{"formula": "clean (110) facet of Mo", "case": "reaction Mo(cht)(CO)3 → Mo(cht)(CO)2* + CO* (Mo(cht)(CO)3 = tricarbonyl(cycloheptatriene)molybdenum) at a full inhibitor layer of bis(dimethylamino)dimethylsilane (bound by SiMe2(NMe2)2 → SiC6H17N2* + ½ H2; 2.0 per nm²), 1.54 nm² supercell", "xc": "r²SCAN+rVV10", "remark": "the inhibitors move aside, over an unknown barrier", "reacting Mo-C distance at the transition state (shorter of two) [Å]": 1.96, "reacting Mo-C distance at the transition state (longer of two) [Å]": 3.10, "reacting Mo-Mo distance at the transition state [Å]": 3.12}